Within r²SCAN+rVV10//rev-vdW-DF2, the reaction Rh(EtCp)(chd)* → Rh(EtCp)* + chd* on Rh(111) precovered with 5.7 NH per nm² (1.57 nm² cell, chd: 1,3-cyclohexadiene) (remark: the same calculation in rev-vdW-DF2 missed its lab check on clean surfaces' barriers; the path may rise further; a lower path may have been missed; only an estimate, as no saddle converged; the slab's lower magnetic state isn't used) is found to have a forward activation barrier from the adsorbed reactant of 1.65 eV and an E$_{TS}$ relative to the gas-phase reactant of 0.41 eV.
Within RPBE, an isolated Au adatom on Ni(100) is found to have a nearest-neighbor Ni distance at the saddle point of the minimum-barrier hop of 2.50 Å, a vertical distance above the clean surface's outermost atom at the saddle of the minimum-barrier hop of 2.12 Å, a Bader charge at the saddle point of the lowest-barrier hop of -0.30 e and an absolute Hirshfeld spin moment of the adatom at the saddle point of the easiest hop of 0.05 Bohr magnetons.
Within ωB97M-V//r²SCAN+rVV10, the ligand transfer F* + BCl3 → Cl* + BFCl2, which hands Cl to a top Ga atom (originally bonded to 3 F and 2 O) on fluorinated β-Ga$_{2}$O$_{3}$(010), θ(F) = 11.6 nm⁻² (1.37 nm^2 surface supercell) (remark: not checked against measurements; the ligand ends on another atom; the surface is metastable, as it has a lower form) is found to have a ΔE from the most strongly bound state found to the isolated products of 0.95 eV.
A C atom (bonded to 3 H and N; C-N 1.47 Å; one of 3 alike) of intact adsorbed SiH2(NMe2)2 on Ru(0001) with a quarter monolayer of atomic oxygen adsorbed at hcp hollows in a (2×2) arrangement (surface concentration Γ = 0.99 nm⁻²) was studied in PBEsol ΔSCF on r²SCAN+rVV10 geometries (remark: not checked against measurements; at best metastable, as a reacted form is lower; a bond of the surface opens), where its core-level C 1s binding-energy shift (relative to C bonded to 3 H and N in gaseous SiH2(NMe2)2, after adding the adsorbate-free surface's work function) equals -1.18 eV.
Within HSE06, an iron atom occupying an yttrium lattice site (FeY) in bixbyite yttrium sesquioxide (charge +1, spin 2, on the Y site with 6 O at a mean 2.28 Å, about Ci symmetry, nucleus: Y with 6 O at 2.23 to 2.43 Å, 3.47 Å from the atom with the most spin, mean of 2 alike) (remark: hardly checked against measurements for such a metal; the isotropic part lacks core polarization) is found to have a smallest-magnitude principal value of the ⁸⁹Y hyperfine tensor of -0.70 MHz, a ⁸⁹Y hyperfine A-tensor eigenvalue of second-largest magnitude of -0.77 MHz and a largest-magnitude principal value of the ⁸⁹Y hyperfine tensor of -1.20 MHz.
Within r2SCAN, TiO2 in I41/amd (anatase structure, in shear on (011) along [100], other stresses relaxed) is found to have an energy increase ΔE relative to the unsheared crystal at 14.9% shear strain of 49.5 meV per atom, an energy increase ΔE relative to the unsheared crystal at 15.3% shear strain of 52.3 meV per atom, an energy increase ΔE relative to the unsheared crystal at 15.8% shear strain of 53.6 meV per atom and an energy increase ΔE relative to the unsheared crystal at 17.5% shear strain of 60.3 meV per atom.
Si$_{2}$H$_{6}$* dissociation into SiH$_{3}$SiH$_{2}$* and H* on the Si-terminated (112) surface of tetragonal WSi$_{2}$ with 8.0 preadsorbed Cl atoms per nm² (cell cross-section 1.24 nm^2) was studied in rev-vdW-DF2 (remark: this method missed its lab check on clean surfaces' barriers; the layer has a lower arrangement that the search missed; the saddle has no imaginary mode on a rigid slab; the surface itself rearranges; may include a further rebuilding of the surface; any barrier to entering the layer is left out), where its E$_{TS}$ relative to the gas-phase reactant equals 0.23 eV.
A Zn atom (bonded to 4 O; 2.00 Å from the defect) at an O vacancy (charge +2; the missing O was bonded to 2 In and 2 Zn; nearest metals In at 1.8 Å, Zn at 2.0 Å, Zn at 2.3 Å, In at 3.0 Å and Ga at 3.3 Å) in a-In–Ga–Zn–O with cation ratio In:Ga:Zn = 2:3:1 was studied in HSE06 on r²SCAN geometries (remark: such values missed their lab check; a learned potential made the glass), where its C_Q(⁶⁷Zn) equals 33.2 MHz.
Within r²SCAN on r²SCAN+rVV10 geometries, intact adsorbed ZnMe2 on bare C54-phase TiSi$_{2}$(001) (surface concentration Γ = 0.64 nm⁻²) (remark: the thin slab distorts; the surface is metastable, as it has a lower form) is found to have a work function of the adsorbate-covered surface of 3.71 eV.
Within r²SCAN ΔSCF, In on Ge's site next to interstitial H in diamond-cubic Ge in Fd-3m (at the measured lattice, charge 0, atom: Ge with 3 Ge at 2.42 to 2.44 Å and 1 In at 2.52 Å, 2.5 Å from the defect) (remark: such values missed their lab check; one k-point can split like atoms by about 0.3 eV) is found to have a Ge 2p binding energy shift with respect to the pristine bulk of -0.32 eV, a Ge 2p initial-state CLS vs. defect-free bulk of -0.28 eV and a final-state relaxation contribution to the Ge 2p BE shift from the perfect-lattice value of -0.04 eV.
An F atom (bonded to Hf of the surface) of reacted ClF3 (split into ClF2 (on Hf and O) and F (on Hf)) on hydroxyl-covered monoclinic HfO$_{2}$(001) with a bridging OH density of 7.6 × 10¹⁴ cm⁻² (surface concentration Γ = 0.95 nm⁻²) was studied in PBEsol ΔSCF on r²SCAN+rVV10 geometries (remark: not checked against measurements; other products may be lower), where its core-level F 1s binding-energy shift relative to F bonded to Cl in gaseous ClF$_{3}$, a mean over 3 such atoms equals -4.48 eV.
Within r²SCAN+rVV10, a Si atom (in Cl3Si; bonded to 3 Cl, and to Si of the surface) of the adsorbed product of the step SiCl3* → SiCl2* + Cl* (earlier: Si2Cl6 dissociates at its bond to SiCl3; SiCl3 = trichlorosilyl) on unpassivated silicon (100) in the p(2×2) tilted-dimer structure (surface concentration Γ = 0.85 nm⁻²) (remark: the product may have lower forms) is found to have a minimum bond distance r$_{min}$(Si–Cl) of 2.03 Å, a maximum bond distance r$_{max}$(Si–Cl) of 2.07 Å, a silicon–silicon bond length to the surface of 2.36 Å and a vertical distance above the highest heavy atom of the adsorbate-free surface of 1.7 Å.
A cadmium atom occupying a scandium lattice site (CdSc) in ordered Sc$_{0.125}$Al$_{0.875}$N in No. 8 (chemically ordered alloy, elemental reservoirs (Δμ$_{i}$ = 0 for all species)) was studied in HSE06 (remark: a hybrid suits this metal reservoir poorly; not checked against measurements), where its E$_{form}$ (E$_{F}$ at midgap) equals 5.21 eV, its most stable charge state with the Fermi level at midgap equals -1 e, its energy of formation for net charge 0 with the electron chemical potential at the VBM equals 6.72 eV and its energy of formation for net charge -1 with the electron chemical potential at the VBM equals 7.89 eV.
Within r²SCAN+rVV10//rev-vdW-DF2, the reaction Ir(MeCp)(cod)* + O* → Ir(cyclo[CH2CH2CHCHCH2CHCHCH])(MeCp)* + OH* on Ir(100) (cod: 1,5-cyclooctadiene) (remark: this method puts whole depositions too far uphill; an adsorbate's ring lies on the surface, and has nearly left its metal; close to its periodic image, so may depend on the cell's size) is found to have a surface reaction energy ΔE, each adsorbate in its own cell of -3.95 eV.
Within r2SCAN, a Ga atom (bonded to 4 O at 1.83 to 1.88 Å) in a-In–Ga–Zn–O with cation ratio In:Ga:Zn = 2:1:2 (pristine, quenched model 7) (remark: such values missed their lab check; a learned potential made the glass) is found to have a ⁷¹Ga NMR quadrupolar coupling parameter C_Q of 16.5 MHz and an asymmetry parameter η of the electric field gradient tensor of 0.42.
Within r2SCAN, one boron atom captured by a single vacancy in Au (gold) in No. 225 (B in 5-fold Au coordination) (remark: rough, from a coarse k-mesh) is found to have a V$_{rel}$ of 2.1 Å3.